Calculated properties

At the r2SCAN's bands fitted to HSE06's (with spin-orbit coupling) level, Pb4CaSe5 [R-3m, rhombohedral] shows an E_CBM − E_VBM of the bands used (HSE06+SOC) of 0.51 eV.

According to r2SCAN's bands fitted to HSE06's (with spin-orbit coupling), MgSb2 [I4122, tetragonal] (temperature: 600, bands: hse06, carriers: electrons, doping: 19) has an E_CBM − E_VBM of the bands used (HSE06+SOC) of 1.27 eV.

According to r2SCAN's bands fitted to HSE06's (with spin-orbit coupling), ordered Sn0.5Ge0.5Te [R3m, rhombohedral] has an E_CBM − E_VBM of the bands used (HSE06+SOC) of 0.33 eV.

At the r2SCAN's bands fitted to HSE06's (with spin-orbit coupling) level, Se5S [C2, monoclinic] (temperature: 600, bands: hse06, carriers: holes, doping: 19) shows an E_CBM − E_VBM of the bands used (HSE06+SOC) of 1.78 eV.

According to r2SCAN's bands fitted to HSE06's (with spin-orbit coupling), SbP [Pnma, orthorhombic] (temperature: 600, bands: hse06, carriers: electrons, doping: 19) has an E_CBM − E_VBM of the bands used (HSE06+SOC) of 0.33 eV.

At the r2SCAN's bands fitted to HSE06's (with spin-orbit coupling) level, SnZrTe3 [Fddd, orthorhombic] (temperature: 600, bands: hse06, carriers: holes, doping: 19) shows an E_CBM − E_VBM of the bands used (HSE06+SOC) of 0.93 eV.

At the r2SCAN's bands fitted to HSE06's (with spin-orbit coupling) level, Cd2HgSeS2 [Cmc21, orthorhombic] shows an E_CBM − E_VBM of the bands used (HSE06+SOC) of 1.34 eV.

According to r2SCAN's bands fitted to HSE06's (with spin-orbit coupling), Sn19Zn4Ba4 [I-43m, cubic] (temperature: 600, bands: hse06, carriers: holes, doping: 19) has an E_CBM − E_VBM of the bands used (HSE06+SOC) of 0.35 eV.

According to r2SCAN's bands fitted to HSE06's (with spin-orbit coupling), half-Heusler ZrPdPb [F-43m] (temperature: 900, bands: hse06, carriers: electrons, doping: 19) has an E_CBM − E_VBM of the bands used (HSE06+SOC) of 0.48 eV.

At the r2SCAN's bands fitted to HSE06's (with spin-orbit coupling) level, Ga12HgCs4Sb6P4 [I-42m, tetragonal] shows an E_CBM − E_VBM of the bands used (HSE06+SOC) of 1.22 eV.

According to r2SCAN's bands fitted to HSE06's (with spin-orbit coupling), Au3Sc2YSb4 [I-42d, tetragonal] (temperature: 600, bands: hse06, carriers: holes, doping: 19) has an E_CBM − E_VBM of the bands used (HSE06+SOC) of 0.74 eV.

At the r2SCAN's bands fitted to HSE06's (with spin-orbit coupling) level, CuTeSeBr [P21/c, monoclinic] (temperature: 600, bands: hse06, carriers: holes, doping: 19) shows an E_CBM − E_VBM of the bands used (HSE06+SOC) of 1.75 eV.

At the r2SCAN's bands fitted to HSE06's (with spin-orbit coupling) level, ordered SnAs0.25P0.75 [R-3, rhombohedral] (temperature: 600, bands: hse06, carriers: holes, doping: 19) shows an E_CBM − E_VBM of the bands used (HSE06+SOC) of 0.69 eV.

At the r2SCAN's bands fitted to HSE06's (with spin-orbit coupling) level, CdBa2AsP [Cmc21, orthorhombic] shows an E_CBM − E_VBM of the bands used (HSE06+SOC) of 1.13 eV.

At the r2SCAN's bands fitted to HSE06's (with spin-orbit coupling) level, Sn2TeSe [P21] (temperature: 600, bands: hse06, carriers: electrons, doping: 19) shows an E_CBM − E_VBM of the bands used (HSE06+SOC) of 0.89 eV.

At the r2SCAN's bands fitted to HSE06's (with spin-orbit coupling) level, SbSe [P21/m, monoclinic] (temperature: 600, bands: hse06, carriers: electrons, doping: 19) shows an E_CBM − E_VBM of the bands used (HSE06+SOC) of 0.42 eV.